Calculated properties

compound, system, method, "d_V-O (new bond, final state) [angstrom]"
α-cristobalite SiO2(101) with 4.9 single Si-OH groups per nm², "reaction O-VCl3* + H2O + H2O → O-VCl2(OH)* + HCl + H2O (co-reactant's ligand exchange; following O-H* + VCl4 → O-VCl3* + HCl; the grafted V is bonded to one O and one OH of the surface), 1.63 nm² simulation cell", r²SCAN+rVV10, 1.82